r2SCAN+U gives scheelite-type TbCrO₄ an elastic constant (C11) of 261 GPa, an elastic constant (C12) of 141 GPa, an elastic constant (C13) of 106 GPa, an elastic constant (C33) of 226 GPa, an elastic constant (C44) of 62.0 GPa and an elastic constant (C66) of 74.8 GPa.